DFT results

Crystal & System & Theory & Remark & Theoretical undoped band-gap energy Eg0 [eV] \\
\hline
3C-SiC (space group F-43m) with 1.56% of the Si atoms replaced by Cd (7.6×10²⁰ cm⁻³) & non-SOC calculation, ordered array of neutral impurities, host at its undoped r2SCAN lattice constants & TASK on r2SCAN geometries & not checked against measurements & 1.990 \\
crystalline Si3Ge (P-4m2) with 1.9×10²⁰ cm⁻³ of In impurities at 0.521% Si-site occupancy & ordered-alloy crystal, periodically repeated neutral dopant, C2v site next to 2 Si and 2 Ge, fixed undoped r2SCAN cell, no spin–orbit coupling & TASK on r2SCAN geometries & not checked against measurements & 0.757 \\
Si3Ge (P-4m2) with Te on 1.04% of the Si sites (3.8×10²⁰ cm⁻³) & ordered alloy, periodic array of neutral dopants, site beside 2 Si and 2 Ge, at the undoped r2SCAN lattice, site symmetry mm2, no spin-orbit coupling & r²SCAN & not checked against measurements & 0.553 \\
In2O3 (Ia-3) doped with scandium to 4.8×10²⁰ cm⁻³ (1.56% of the indium sites) & charge-neutral periodic doping, site bonded to 6 oxygen atoms, cell fixed to the undoped r2SCAN lattice, dopant site symmetry 2, no spin-orbit interaction & TASK on r2SCAN geometries & not checked against measurements & 2.666 \\
Pb-doped InAs (F-43m, 2.8×10²⁰ cm⁻³, 1.56% of In sites substituted) & regular array of uncharged dopant atoms, r2SCAN+rVV10-optimized cell of the undoped host, spin-orbit effects omitted & TASK on r2SCAN geometries & not checked against measurements & 0.655 \\
GaSb (F-43m) with Ge on 1.56% of the Sb sites (2.7×10²⁰ cm⁻³) & periodic array of neutral dopants, at the undoped r2SCAN+rVV10 lattice, no spin-orbit coupling & LAK on r2SCAN geometries & not checked against measurements & 0.761 \\
P6₃mc phase of InN with 2.78% of its nitrogen atoms replaced by oxygen (8.9×10²⁰ cm⁻³) & non-SOC calculation, ordered array of neutral impurities, host at its undoped r2SCAN lattice constants & LAK on r2SCAN geometries & not checked against measurements & 0.349 \\
Ga-substituted ZnTe (F-43m, Zn-site dopant fraction 6.25%, dopant concentration 1.1×10²¹ cm⁻³) & regular array of uncharged dopant atoms, r2SCAN+rVV10-optimized cell of the undoped host, spin-orbit effects omitted & r²SCAN & not checked against measurements & 1.860 \\